Simulation summary

Formula & Case & Theory & Remark & Infrared intensity (per cell, field normal to the surface) [km/mol] \\
\hline
amorphous SiO₂ surface model (OH coverage = 4.1 nm⁻²) & band of the bend of CH bonded to two C and Hf (mixed with the C-C stretch of CH bonded to two C and Hf; the 2nd highest in wavenumber of 5 such; 2 modes per cell) at the reacting site before the step O-H* + O-Hf(C5H5)(NMe2)2* → (O)2Hf(C5H5)(NMe2)* + HNMe2 (earlier: HfCp(NMe2)3 binds at O-H and loses NMe2 as HNMe2), cell covering 1.5 square nanometres & rev-vdW-DF2 & not checked against measurements; one small patch, and a learned potential made the glass & 1.5 \\